Computed values

crystal  symmetry  case  method  result
Al₅RhRu₄  No. 123  (101) face, d_slab = 8.7 Å  r2SCAN  nearest-neighbor distance averaged over all atoms 2.510 Å; extent of the slab's atomic coordinates along the surface normal 7.952 Å; minimum nearest-neighbour distance 2.456 Å
ordered Mg₀.₄Zn₀.₆Se  No. 119  (100) face, d_slab = 6.1 Å  HSE06  nearest-neighbor distance averaged over all atoms 2.454 Å; extent of the slab's atomic coordinates along the surface normal 4.372 Å; minimum nearest-neighbour distance 2.407 Å
Sr4RhAg  C2/c  (001) surface, 11.5 Å film  r2SCAN  nearest-neighbor distance averaged over all atoms 3.015 Å; extent of the slab's atomic coordinates along the surface normal 10.59 Å; minimum nearest-neighbour distance 2.708 Å
CuMgP  No. 186  (10-10) face, d_slab = 6.8 Å  r2SCAN  nearest-neighbor distance averaged over all atoms 2.378 Å; extent of the slab's atomic coordinates along the surface normal 5.607 Å; minimum nearest-neighbour distance 2.200 Å
NiPd₂Pt₂Fe₄  No. 12  (100) face, d_slab = 21.5 Å  r2SCAN  nearest-neighbor distance averaged over all atoms 2.567 Å; extent of the slab's atomic coordinates along the surface normal 20.64 Å; minimum nearest-neighbour distance 2.445 Å
SnSe2  R-3m  sheet, 2 layers  HSE06+D3  nearest-neighbor distance averaged over all atoms 2.699 Å; out-of-plane distance between the outermost atoms 9.637 Å; mean layer spacing 6.511 Å
tetragonal Na3SbS4  P-421c  (100) surface, 10.6 Å film  HSE06  nearest-neighbor distance averaged over all atoms 2.539 Å; extent of the slab's atomic coordinates along the surface normal 10.00 Å; minimum nearest-neighbour distance 2.313 Å
LuNaPo₂  No. 166  (11-20) face, d_slab = 8.8 Å  HSE06  nearest-neighbor distance averaged over all atoms 3.054 Å; extent of the slab's atomic coordinates along the surface normal 7.287 Å; minimum nearest-neighbour distance 2.974 Å